| compound | space group | system | functional | remark | result | measured |
|---|---|---|---|---|---|---|
| SnGeO4 | P21/c, No. 14 | - | HSE06 | - | highest Γ-point phonon frequency of the simulation cell 737.9 cm⁻¹; mixing energy relative to SnO2 and GeO2 in the Pa-3 structure -1.357 meV/atom | - |
| LaZnSn2Si | I4mm, No. 107 | - | MACE-MPA-0 (machine-learned potential) | - | V/N 24.4 Å³ per atom | - |
| LaScAs | P4/nmm | on the lattice of SrScAs | HSE06 | - | mean density of states in a window of roughly ±0.2 eV centred on EF 1.064 states/eV per atom | - |
| In4PN2Sb | Pm | - | r²SCAN | - | heat of formation -0.01 eV atom⁻¹ | - |
| W2TiSi2C5 | P3m1, No. 156 | - | WC | - | mean density of states in a window of roughly ±0.2 eV centred on EF 0.495 states/eV per atom | - |
| YSc3Ga2N6 | P2/m, No. 10 | - | GGA-PBEsol | without LO-TO splitting | highest phonon wavenumber at q = 0 (without LO–TO splitting) 667 cm⁻¹ | - |
| GaSbTeO6 | P312, No. 149 | - | r²SCAN | doubtful: two programs disagree under PBEsol | computed smallest valence-to-conduction band gap at the same k-point 1.701 eV | - |
| Zr3N2 | R-3m | at 4.5 GPa | HISS | - | V/N 14.0 Å³ per atom | - |
| MgScYAl | F-43m, No. 216 | - | HSE06 | - | heat of formation -0.34 eV atom⁻¹ | - |
| NaHSe (sodium hydrogen selenide) | P21/m, No. 11 | - | LDA | - | heat of formation -0.63 eV atom⁻¹ | NaHSe (II, R-3m): formation enthalpy -27.8 kcal/mol, or -0.402 eV/atom |
| Ba2Cu3S5 | Cmmm, No. 65 | - | GGA-PBEsol | - | bulk modulus B0 54 GPa | - |
| GaB2P3 | P3m1, No. 156 | at 4 gigapascals | LAK | - | V/N 14.2 Å³ per atom | - |